Calculated properties

Q: What does r2SCAN give for VWMo [Amm2, orthorhombic]?
A: The vanadium 3d density of states at the Fermi energy per eV per vanadium atom is 0.46, the tungsten 5d density of states at the Fermi energy per eV per tungsten atom is 0.24 and the molybdenum 4d density of states at the Fermi energy per eV per molybdenum atom is 0.25.

Task: estimate the r2SCAN result for CaLaCu2Ge4 [Amm2].
Answer: Ge 4s orbital occupancy per atom 1.5, normalized first moment of the occupied Ge 4s projected density of states about EF -8.65 eV, Ge 4p orbital occupancy per atom 3.1 and normalized first moment of the occupied Ge 4p projected density of states about EF -3.05 eV

Q: What does r2SCAN give for BaFe2Al3 [Cmcm, orthorhombic]?
A: The relative change in magnetic moment per unit volumetric strain, (dM/M)/(dV/V) is 0.85 and the K is 68.8 GPa.

Task: estimate the r2SCAN result for BiPtS [P213, cubic].
Answer: minimum platinum–sulfur bond distance d_min 2.55 Å and minimum bismuth–sulfur bond distance d_min 2.67 Å

Task: estimate the r2SCAN result for Ni3RuSi4 [Pm, monoclinic].
Answer: minimum nickel–silicon bond distance d_min 2.28 Å and minimum ruthenium–silicon bond distance d_min 2.34 Å

Q: What does r²SCAN+rVV10 give for Na2ThPa2Te6 [C2/m]?
A: The magnetic moment per atom is 0.0 Bohr magnetons per atom.

Task: estimate the r2SCAN result for CrFe2AlC [P4/mmm, tetragonal].
Answer: imaginary part of the dielectric constant due to interband transitions at 3 eV 12 and imaginary part of the dielectric constant due to interband transitions at 5 eV 11

Task: estimate the r2SCAN result for Zr2InGa2 [P4/mbm, tetragonal].
Answer: worst-axis ρ0λ 44.2 ×10⁻¹⁶ Ω m²

Task: estimate the r2SCAN result for Hf2RhGa2 [P4/mbm, tetragonal].
Answer: mean interband ε″ (800–2500 nm) 27

Q: What does r2SCAN give for GdDyCu2O2Se2 [P4mm, tetragonal]?
A: The total magnetization excluding the 4f moments of dysprosium is 0.00 μB per formula unit.

Q: What does r²SCAN+rVV10 give for C9H12BrNO3S [P-1, triclinic]?
A: The minimum carbon–hydrogen bond distance d_min is 1.08 Å, the smallest carbon–carbon separation d_min is 1.33 Å, the minimum carbon–oxygen bond distance d_min is 1.44 Å, the minimum oxygen–sulfur bond distance d_min is 1.44 Å, the minimum carbon–nitrogen bond distance d_min is 1.47 Å and the minimum carbon–bromine bond distance d_min is 1.97 Å.

Q: What does HSE06 give for Ba3SeS2 [Immm]?
A: The calculated Eg (direct) is 3.10 eV and the bandgap calculated with spin–orbit coupling (SOC) is 2.87 eV.